* the gas-phase dissociative electron attachment e⁻ + LiCp → Li + Cp⁻: B2GP-PLYP-D3(BJ)//ωB97X-D3(BJ) (remark: not checked against measurements) thermochemical threshold Eth(0 K) 1.82 eV
* gas-phase ion-pair process e⁻ + NH₂OH → NH₂⁺ + OH⁻ + e⁻, parent molecule: hydroxylamine: B2GP-PLYP-D3(BJ)//ωB97X-D3(BJ) (remark: not checked against measurements) thermochemical threshold Eth(0 K) 11.87 eV
* gas-phase dissociative ionization e⁻ + Zr(OtBu)3 → Zr(OtBu)2 + OtBu⁺ (rearranged) + 2 e⁻: PBE0-D3(BJ)//ωB97X-D3(BJ) (remark: not checked against measurements) thermochemical threshold Eth(0 K) 11.08 eV
* dissociative electron attachment to gas-phase GeOBr₂ yielding Br⁻ and GeOBr: ωB97M-V//ωB97X-D3(BJ) (remark: not checked against measurements) thermochemical threshold Eth(0 K) -0.63 eV
* dissociative electron attachment to gas-phase OsOF yielding O⁻ and OsF: CCSD(T)//ωB97X-D3(BJ) (remark: not checked against measurements; some of this molecule's thresholds have a large triples correction; includes a large, rough spin-orbit shift) thermochemical threshold Eth(0 K) 4.66 eV
* dissociative electron capture by gaseous YCl₃(NH₃) to form the YCl₃⁻ anion and neutral NH₃: B2GP-PLYP-D3(BJ)//ωB97X-D3(BJ) (remark: not checked against measurements) thermochemical threshold Eth(0 K) -0.01 eV
* the gas-phase dissociative electron attachment e⁻ + TeOCl2 → TeOCl⁻ + Cl: PBE0-D3(BJ)//ωB97X-D3(BJ) (remark: not checked against measurements; a ground state's spin is unsure) thermochemical threshold Eth(0 K) 0.50 eV
* gas-phase ion-pair formation e⁻ + EtCHO → CH2CHO⁻ + CH3⁺ + e⁻, parent molecule: propanal: ωB97M-V//ωB97X-D3(BJ) (remark: not checked against measurements) thermochemical threshold Eth(0 K) 11.50 eV
* gas-phase reaction e + COS → CS + O⁺ + 2e: ωB97M-V//ωB97X-D3(BJ) (remark: not checked against measurements; unsure, as CCSD(T) disagrees) thermochemical threshold Eth(0 K) 20.77 eV
* gas-phase dissociative electron attachment e⁻ + HfCl(NMe2) → Hf(NMe2) + Cl⁻: B2GP-PLYP-D3(BJ)//ωB97X-D3(BJ) (remark: not checked against measurements; the spin-orbit correction may lower a closed shell slightly too much) thermochemical threshold Eth(0 K) 1.78 eV
* CHBr⁺ formation from gas-phase CHBr₂ (e⁻ + CHBr₂ → CHBr⁺ + Br + 2e⁻): ωB97M-V//ωB97X-D3(BJ) (remark: not checked against measurements) thermochemical threshold Eth(0 K) 11.90 eV
* dissociative electron capture by gaseous Zr(SiH₃)₄ to form the Zr(SiH₃)₃⁻ anion and neutral SiH₃: ωB97M-V//ωB97X-D3(BJ) (remark: not checked against measurements) thermochemical threshold Eth(0 K) 0.19 eV
* the gas-phase ion-pair formation e⁻ + TaO2 → TaO⁺ + O⁻ + e⁻: B2GP-PLYP-D3(BJ)//ωB97X-D3(BJ) (remark: not checked against measurements) thermochemical threshold Eth(0 K) 13.37 eV
* dissociative electron capture by gaseous CrO(OH) to form the CrO⁻ anion and neutral OH: r²SCAN-D4//ωB97X-D3(BJ) (remark: not checked against measurements; a ground state's spin is unsure) thermochemical threshold Eth(0 K) 3.31 eV
* GeFBr⁺ formation from gas-phase GeF₂Br (e⁻ + GeF₂Br → GeFBr⁺ + F + 2e⁻): r²SCAN-D4//ωB97X-D3(BJ) (remark: not checked against measurements) thermochemical threshold Eth(0 K) 13.54 eV
* gas-phase ion-pair formation e⁻ + GeCl3(OtBu) → GeCl2(OtBu)⁺ + Cl⁻ + e⁻: B2GP-PLYP-D3(BJ)//ωB97X-D3(BJ) (remark: not checked against measurements) thermochemical threshold Eth(0 K) 7.97 eV
* gas-phase ion-pair formation e⁻ + SiI(NMe2) → Si(NMe2)⁺ + I⁻ + e⁻: r²SCAN-D4//ωB97X-D3(BJ) (remark: not checked against measurements) thermochemical threshold Eth(0 K) 6.57 eV
* dissociative electron capture by Hf(OH) to form Hf + OH⁻ in the gas phase: ωB97M-V//ωB97X-D3(BJ) (remark: not checked against measurements; an atom's spin-orbit lowering may be too small) thermochemical threshold Eth(0 K) 3.93 eV
* dissociative electron capture by gaseous CF₃CF₂CH₃ to form the C₂F₅⁻ anion and neutral CH₃, parent molecule: 1,1,1,2,2-pentafluoropropane: r²SCAN-D4//ωB97X-D3(BJ) (remark: not checked against measurements) thermochemical threshold Eth(0 K) 2.24 eV
* gas-phase dissociative ionization e⁻ + SiH2(PMe3) → SiH2⁺ + PMe3 + 2 e⁻: r²SCAN-D4//ωB97X-D3(BJ) (remark: not checked against measurements) thermochemical threshold Eth(0 K) 10.80 eV
* gas-phase ion-pair formation e⁻ + In(CH2Ph)Cl2 → InCl2⁻ + CH2Ph⁺ + e⁻: r²SCAN-D4//ωB97X-D3(BJ) (remark: not checked against measurements) thermochemical threshold Eth(0 K) 6.02 eV
* the gas-phase dissociative ionization e⁻ + InMeF(dmp) → InF(dmp)⁺ + CH3 + 2 e⁻, dmp: 3-dimethylaminopropyl: B2GP-PLYP-D3(BJ)//ωB97X-D3(BJ) (remark: not checked against measurements) thermochemical threshold Eth(0 K) 8.64 eV
* gas-phase dissociative electron attachment e⁻ + SiMe2(OSiMe3)2 → SiMe2(OSiMe3) + OSiMe3⁻, parent molecule: octamethyltrisiloxane: r²SCAN-D4//ωB97X-D3(BJ) (remark: not checked against measurements) thermochemical threshold Eth(0 K) 2.96 eV
* gas-phase dissociative electron attachment e⁻ + GeHEt2 → GeHEt⁻ + C2H5: ωB97M-V//ωB97X-D3(BJ) (remark: not checked against measurements) thermochemical threshold Eth(0 K) 1.14 eV
* Nb(NH₂)₄⁺ + NH₂ + 2e⁻ channel in electron ionization of gas-phase Nb(NH₂)₅: B2GP-PLYP-D3(BJ)//ωB97X-D3(BJ) (remark: not checked against measurements) thermochemical threshold Eth(0 K) 8.39 eV
* the gas-phase dissociative ionization e⁻ + VBr3 → VBr2⁺ + Br + 2 e⁻: B2GP-PLYP-D3(BJ)//ωB97X-D3(BJ) (remark: not checked against measurements; an electronic state is unsure) thermochemical threshold Eth(0 K) 11.61 eV
* gas-phase dissociative ionization e⁻ + InMe2(NCO) → InMe(NCO) + CH3⁺ + 2 e⁻: PBE0-D3(BJ)//ωB97X-D3(BJ) (remark: not checked against measurements) thermochemical threshold Eth(0 K) 12.56 eV
* gas-phase dissociative ionization e⁻ + GaMe2(OEt) → GaMe(OEt)⁺ + CH3 + 2 e⁻: B2GP-PLYP-D3(BJ)//ωB97X-D3(BJ) (remark: not checked against measurements) thermochemical threshold Eth(0 K) 9.51 eV
* gas-phase dissociative ionization e⁻ + WF5(SMe) → WF5 + SMe⁺ + 2 e⁻: ωB97M-V//ωB97X-D3(BJ) (remark: not checked against measurements) thermochemical threshold Eth(0 K) 11.32 eV
* GaH⁺ + NH₂ + 2e⁻ channel in electron ionization of gas-phase GaH(NH₂): PBE0-D3(BJ)//ωB97X-D3(BJ) (remark: not checked against measurements) thermochemical threshold Eth(0 K) 10.55 eV
* ion-pair production in the gas phase (e + Ti(O)H₂ → Ti(O)H⁺ + H⁻ + e): B2GP-PLYP-D3(BJ)//ωB97X-D3(BJ) (remark: not checked against measurements) thermochemical threshold Eth(0 K) 9.64 eV
* ion-pair production in the gas phase (e + MoF₄Cl → MoF₃Cl⁺ + F⁻ + e): r²SCAN-D4//ωB97X-D3(BJ) (remark: not checked against measurements) thermochemical threshold Eth(0 K) 9.93 eV